Calculated properties

GGA-PBEsol predicts that the CsCl-type AlFe (110) surface (slab thickness = 4.0 Å) has a surface formation energy of 2.02 J m⁻². MACE-MPA-0 (machine-learned potential) predicts that the (110) surface of zinc-blende GaSb (F-43m) (8.6 Å film) has a surface formation energy of 0.42 J m⁻². rSCAN gives the PbSiC₂ (112̄0) surface (No. 156) (slab thickness = 6.8 Å) (remark: doubtful: it includes the strain energy of another functional's geometry) a surface formation energy of 1.17 J m⁻². SevenNet-0 (machine-learned potential) predicts that the (110) surface of LaAg2 (Imma) (6.0 Å film) has a surface formation energy of 0.82 J m⁻².